First-principles data

crystal  space group  case  method  result
LaHgSbS  R-3m  -  DFT-r2SCAN  V/N 29.2 Å³ per atom
Mo8Pd  I4/mmm  -  DFT-r2SCAN  DOS near E_F (about ±0.2 eV) 0.897 states/eV per atom; G_VRH 81.39 GPa; Hill-averaged Young's modulus 220.5 GPa; elastic stiffness constant C11 357.1 GPa; elastic stiffness constant C12 213.1 GPa; elastic stiffness constant C13 178.3 GPa
Pd8Sn3  C2/m  +1.5% uniaxial deformation along [100]  r²SCAN+D3(BJ)-ATM  energy relative to the unstrained structure 0.674 meV atom⁻¹; applied uniaxial stress (σ > 0 for tension) 1.036 GPa
Co7Al  Fm-3m  biaxial ε_∥ = +2.25%, (001) plane  DFT-PBEsol  net spin moment 1.22 μB per atom